Compound; Space group; System; Functional; Remark; Result; expt.
Ni3ZnC; Pm-3m; Al substituting for Zn, 1 in 8; HSE06; -; N(E) within ~0.4 eV of EF 0.449 states/eV per atom; -
cubic Pd7 Te1; Fm-3m; -; LDA (VWN); -; N(E) within ~0.4 eV of EF 1.248 states/eV per atom; -
monoclinic In5 N1 P4; Cm; neutral In monovacancy (site 2 of 5), 30-atom cell, from the pure elements; LDA; doubtful: it includes the strain energy of another functional's geometry; defect formation energy 4.16 eV; -
FeAuZn; P4/nmm; Ni substituting for Fe, 1 in 8; vdW-DF-cx; -; "N(E) within ~0.4 eV of EF 0.565 states/eV per atom; DOS spin polarization near EF -32.49 %; total magnetization of the cell 16.59 μB; highest spin moment of any atom 2.392 μB"; -
trigonal F6 Ni1 Rh1; P312; -; HLE17; -; highest spin moment of any atom 1.727 μB; -
Pd3Cu3Ga2; Pmmm; neutral Cu vacancy (next to 4 Cu, 4 Ga and 4 Pd), 32-atom cell; PBEsol; -; N(E) within ~0.4 eV of EF 0.279 states/eV per atom; -
monoclinic Ag1 Cr1 Sr1 Te3; P21/m; (010) surface, 8.4 Å film; r2SCAN+rVV10; -; highest spin moment of any atom 3.427 μB; -
PdAu4Ag3; I4/mmm; -; r2SCAN; -; formation enthalpy -0.10 eV atom⁻¹; -
monoclinic Al1 Sb1 Te3; P21/m; (010) surface, 8.1 Å film; PBEsol; -; VBM depth below vacuum 5.26 eV; -
rhombohedral Mo3 Ta3 W2; R-3m; neutral interstitial B, 32-atom cell, from the pure elements; r2SCAN; -; defect formation energy 1.25 eV; -
TaNb2C2; R-3m; (11-20) surface, 6.3 Å film; HSE06; doubtful: it includes the strain energy of another functional's geometry; surface formation energy 3.52 J m⁻²; -
trigonal ordered K0.5Na0.5GeAs; P3m1; (11-20) surface, 5.7 Å film; LAK; -; CBM depth below vacuum 2.45 eV; -
triclinic Hg1 S1 Se2 Zn2; P1; -; PET-OMat-S+D3(BJ) (machine-learned potential); -; "isotropic shear modulus μ (Hill approximation) 22.70 GPa; aggregate Young's modulus Y (VRH) 60.51 GPa; Poisson's ratio νH in the Hill approximation 0.333; vL (polycrystal) 3.842 km/s; polycrystalline transverse sound velocity 1.924 km/s; Debye temperature from elastic constants 224.2 K"; -
trigonal Br3 Cs1 K2; P-3m1; S substitutional on Br (next to 6 K), 1 in 12; HSE06; -; substitution energy E_sub 3.00 eV; -
hexagonal Bi1 C1 Hf2; P63/mmc; (11-20) surface, 5.1 Å film; r2SCAN+SOC; -; E_vac − EF 3.98 eV; -
monoclinic Mo5 V2; C2/m; -; r2SCAN; -; formation enthalpy -0.12 eV atom⁻¹; -
orthorhombic Cr1 Mo4 W4; Fmmm; (010) surface, 9.3 Å film; r2SCAN; -; surface formation energy 3.42 J m⁻²; -
LaTlSeTe; R3m; (11-20) surface, 4.5 Å film; HSE12s+SOC; -; computed band gap Eg 2.59 eV; -
tetragonal Mg2 Zn1 Zr2; I4/mmm; -; MACE-MPA-0 (machine-learned potential); -; incompressibility 60 GPa; -
rhombohedral F1 Ga1 S1; R3m; -; HSE06+D3(BJ); -; computed smallest valence-to-conduction band gap at the same k-point 4.608 eV; -
tetragonal Cu1 Ga2 Sc2; P4/mbm; -; r2SCAN; -; "lattice parameter a 6.482 Å; length of lattice vector c 4.223 Å"; -
rhombohedral Ga1 P3 Se4 Y8; R-3m; neutral P monovacancy, 32-atom cell, from the pure elements; HSE06; doubtful: it includes the strain energy of another functional's geometry; defect formation energy 4.40 eV; -
monoclinic Cu2 Mg1 Se3 Si1 Te1; Cm; -; PBEsol; -; directional harmonic mean hole mass ⟨1/mh*⟩⁻¹ 0.299 m_0; -
trigonal F6 Ni1 Sn2; P-3; (10-10) surface, 5.1 Å film; PBEsol+U; doubtful: it includes the strain energy of another functional's geometry; surface formation energy 0.39 J m⁻²; -
BaSr; P-3m1; -; PBEsol; -; mean atomic volume 54.9 Å^3/atom; -
tetragonal Bi1 Cu2 Sc2; P4/mbm; neutral interstitial N, 30-atom cell, from the pure elements; r2SCAN+SOC; doubtful: it includes the strain energy of another functional's geometry; defect formation energy -1.93 eV; -
BaCuAsS4; I-4; -; SCAN+rVV10; -; "computed width of the largest electronic gap close to EF 1.263 eV; computed HOMO-LUMO gap 1.263 eV"; -
NiAs-type AlAs; P63/mmc; -; PBEsol; -; computed band gap Eg 0.00 eV; AlAs (zinc blende, F-43m): band gap 2.15 eV (300 K, indirect)
tetragonal Cr3 V2; I4/mmm; neutral antisite Cr on the vanadium sublattice, 25-atom cell; AM05; -; N(E) within ~0.4 eV of EF 0.710 states/eV per atom; -
tetragonal ordered Zr0.2Ti0.8Fe; P4/mmm; (110) surface, 6.3 Å film; PBEsol; doubtful; DOS spin polarization near EF -43.22 %; -
tetragonal Al3 Co2 Zn1; P4/mmm; (101) surface, 5.5 Å film; PBEsol+SOC; -; surface formation energy 2.08 J m⁻²; -
monoclinic Ba2 Ga2 Pd1; C2/m; -; PET-MAD-S 1.6 (machine-learned potential); -; incompressibility 34 GPa; -